With MACE-MPA-0 (machine-learned potential), we obtain for neutral V_Cu (4-fold site) in cubic Cu₅O₈Zn (F4̄3m, #216) (28-atom simulation cell, with respect to the elemental phases) a formation energy of 2.53 eV.
Calculations on neutral V_Zn (site 8 of 8) in rhombohedral SSe₇Zn₈ (R3m, #160) (48-atom simulation cell, with respect to the elemental phases) with PET-OMat-S (machine-learned potential) yield a formation energy of 3.03 eV.
Calculations on a neutral Sc-on-Pt antisite (next to 12 Pt) in ScPt7 (Fm-3m) (32-atom cell, Sc-rich) with DFT (LDA) (remark: doubtful: it includes the strain energy of another functional's geometry) yield a formation energy of -4.75 eV.
Calculations on neutral V_Bi (10-fold site) in orthorhombic Bi₃Sr₂ (Pnna, #52) (40-atom host supercell, Bi-rich regime) with MACE-MPA-0 (machine-learned potential) yield a formation energy of 0.97 eV.
Calculations on neutral Cuᵢ in rhombohedral As₄In₈P₃Sb (R3m, #160) (48-atom simulation cell, with respect to the elemental phases) with SevenNet-0 (machine-learned potential) yield a formation energy of 0.73 eV.
With DFT-PBEsol, we obtain for neutral Ba_Y in hexagonal BaGe₂YZn₂ (P6₃/mmc, #194) (36-atom simulation cell, with respect to the elemental phases) a formation energy of 1.31 eV.
Calculations on neutral Mo_Ti in cubic CuMoTi₂ (Fm3̄m, #225) (32-atom simulation cell, with respect to the elemental phases) with DFT-PBEsol yield a formation energy of 0.80 eV.
Calculations on neutral V_C in hexagonal BiC₂GeHf₄ (P6̄m2, #187) (32-atom simulation cell, with respect to the elemental phases) with DFT-PBEsol yield a formation energy of 3.19 eV.